{"formula": "Ge6Se5Te", "sg": "C2/m, No. 12", "xc": "PBEsol", "E_f [eV atom⁻¹]": -0.22}
{"formula": "Fe2Co4AlZn", "sg": "P4/nmm, No. 129", "xc": "PBEsol", "E_f [eV atom⁻¹]": -0.21}
{"formula": "ScInAl2N4", "sg": "P3m1", "xc": "r2SCAN", "remark": "doubtful: it includes the strain energy of another functional's geometry", "E_f [eV atom⁻¹]": -1.18}
{"formula": "PbCa2NP", "sg": "P4/mmm, No. 123", "xc": "r2SCAN", "E_f [eV atom⁻¹]": -0.64}
{"formula": "Fe4Ga3Ge", "sg": "R3", "xc": "r2SCAN", "E_f [eV atom⁻¹]": 0.00}
{"formula": "CoNiGeSi", "sg": "Pm, No. 6", "xc": "LAK", "remark": "doubtful: it includes the strain energy of another functional's geometry", "E_f [eV atom⁻¹]": -0.13}
{"formula": "Mn3Fe3Pt2Ni2", "sg": "P4mm, No. 99", "xc": "PET-OMat-S (machine-learned potential)", "E_f [eV atom⁻¹]": -0.09}
{"formula": "Ba2Sr2SiGe", "sg": "P-4m2, No. 115", "xc": "vdW-DF-C09", "E_f [eV atom⁻¹]": -0.50}
{"formula": "GaSeS", "sg": "P1, No. 1", "xc": "rev-vdW-DF2", "E_f [eV atom⁻¹]": -0.50}
{"formula": "Sc3Sb2Te", "sg": "P63/mmc, No. 194", "xc": "MACE-MPA-0 (machine-learned potential)", "E_f [eV atom⁻¹]": -1.05}
{"formula": "Sc2TiN3", "sg": "P-3m1, No. 164", "xc": "PBEsol", "E_f [eV atom⁻¹]": -2.06}
{"formula": "CuGeSiP3", "sg": "Cm, No. 8", "xc": "PET-OMat-S (machine-learned potential)", "E_f [eV atom⁻¹]": -0.12}